Simulation summary

## Ga8 Rh7 (space group Pm-3m)
r2SCAN results
net magnetic moment μ: 0.00 Bohr magnetons per atom

## Al2 Ge1 S4 (space group I4)
r2SCAN+rVV10 results
atomic volume: 21.6 Å3/atom

## Cu2 P2 Sc1 (space group P-3m1)
r2SCAN results
atomic volume: 15.4 Å3/atom

## Cu1 Eu1 Ga3 (space group I4mm)
r2SCAN results
theoretical density: 7.53 g cm⁻³
decomposition energy ΔEd (compound minus competing phases): -22 meV atom⁻¹
energy of cohesion: 3.41 eV per atom
DOS at EF: 0.52 per eV per atom

## AlN: AlN with 1 B, 1 Sc and 1 H added, and 2 Al removed, in charge state −1, structure fa8b6c
r2SCAN results
total energy change from the initial state: -2.29 eV

## N1 O2 Sc1 Zn2 (space group R-3m)
HSE06+D3 results
calculated E_gap: 1.97 eV

## SrLaGa (space group Cmcm)
PBE results
atomic volume: 36.8 Å3/atom

## Mg2 Sc1 (space group P63/mmc)
r2SCAN results
remark: the magnetic order is undecided
largest site-resolved magnetic moment: 0.26 μ_B
μ_0M_s: 0.00 T
magnitude of the spin polarization at the Fermi level: 0.0 %
energetic preference for ferromagnetism over the lowest-lying alternative ordering: -2.4 meV per magnetic atom